TaWS2Se2 [P3m1] by LDA -> DOS within ~0.4 eV of E_F 0.350 states/eV per atom
(001)-oriented cubic PdSe₂ surface, thickness t = 9.4 Å by RPBE -> DOS within ~0.2 eV of E_F 0.415 states/eV per atom
TaYC₂ [R-3m, No. 166] by r2SCAN (remark: without LO-TO splitting) -> ω_max(Γ) 687 cm-1
(110)-oriented Al₂CoRu surface [P4/mmm, No. 123], thickness t = 6.2 Å by PBEsol -> average distance from each atom to its closest neighbor 2.474 Å, slab thickness d between the centres of the outermost atoms 4.155 Å, minimum nearest-neighbour distance 2.401 Å
WC-type NbN [P-6m2] by PBE (remark: doubtful: it includes the strain energy of another functional's geometry) -> formation energy per atom -1.1 eV per atom; vs experiment: NbN (hexagonal): formation enthalpy -56.8 kcal/mol
Mo₂WGe₆ [C2/m, No. 12], neutral W antisite on the Ge site (W_{Ge}) (next to 5 Ge, 3 Mo and 2 W), calculated in a cell of 27 atoms by PBEsol -> DOS within ~0.4 eV of E_F 0.318 states/eV per atom
GeSi₂N₄ [I-42d, No. 122], neutral H at an interstitial site (Hᵢ), 28-atom supercell, referenced to the pure elements by MACE-MPA-0 (machine-learned potential) -> formation energy 0.2 eV
(010)-oriented GaIn₂YN₄ surface [Cm, No. 8], thickness t = 7.1 Å by r2SCAN -> ionisation energy 4.6 eV